Computed values

compound, symmetry, system, functional, remark, formation energy E_f [eV]
In2Tl3I5, "C2/m, #12", "neutral native iodine interstitial, 30-atom supercell, elemental reference states", DFT-HSE06, doubtful: it includes the strain energy of another functional's geometry, 0.9
Ti2Zr3Hf3N8, "Cm, #8", "neutral zirconium-on-titanium antisite (site 2 of 2), 48-atom supercell, elemental reference states", PET-OMat-S (machine-learned potential), -, -0.2
AgMnO2, C2/m, "neutral Mn vacancy, 36-atom cell, from the pure elements", DFT-r2SCAN, not the ground state, 4.1
GaIn7P7Sb, "Cm, #8", "neutral phosphorus-site vacancy (site 4 of 7), 32-atom supercell, elemental reference states", PET-OMat-S (machine-learned potential), -, 2.0